When a free-standing (100) film of 6 cation layers cut from polar orthorhombic (Pca21) HfO2 (polar axis c, with 2 NH3 taken up on each face per 25 Å² cell) is calculated with r2SCAN+rVV10 (remark: not checked against measurements; it may have no barrier to the lower form; only metastable), the ⟨d_bond⟩ in cation layer 1 from the surface (both faces averaged) is 2.132 angstrom, the ⟨d_bond⟩ in cation layer 2 from the surface (both faces averaged) is 2.128 angstrom and the ⟨d_bond⟩ in cation layer 3 from the surface (both faces averaged) is 2.130 angstrom.
We ran r2SCAN+rVV10 on a free-standing cubic (P-43m) ZrO2(111) slab with 5 cation layers (at -3% biaxial strain, bare, held to its symmetry) (remark: not checked against measurements; keeps its phase only while its symmetry is held) and found that its mean cation–anion bond length in cation layer 1 (numbered from the positively polarized face) is 2.176 angstrom, its mean cation–anion bond length in cation layer 2 (numbered from the positively polarized face) is 2.160 angstrom, its mean cation–anion bond length in cation layer 3 (numbered from the positively polarized face) is 2.164 angstrom, its mean cation–anion bond length in cation layer 4 (numbered from the positively polarized face) is 2.163 angstrom and its mean cation–anion bond length in cation layer 5 (numbered from the positively polarized face) is 2.169 angstrom.
When a Pca2_1 Hf0.5Zr0.5O2 (001) slab in vacuum (6 cation layers) (polar axis c, Hf and Zr in alternate planes, with 1 × (O replaced by NH) on each face per 26 Å² cell, faces named by its polarization as cut) is calculated with r2SCAN+rVV10 (remark: not checked against measurements; the film left that phase as it relaxed, and what it became depends on the search), the mean cation–anion bond length in cation layer 1 (numbered from the positively polarized face) is 2.083 angstrom, the mean cation–anion bond length in cation layer 2 (numbered from the positively polarized face) is 2.121 angstrom, the mean cation–anion bond length in cation layer 3 (numbered from the positively polarized face) is 2.128 angstrom, the mean cation–anion bond length in cation layer 4 (numbered from the positively polarized face) is 2.128 angstrom, the mean cation–anion bond length in cation layer 5 (numbered from the positively polarized face) is 2.123 angstrom and the mean cation–anion bond length in cation layer 6 (numbered from the positively polarized face) is 2.081 angstrom.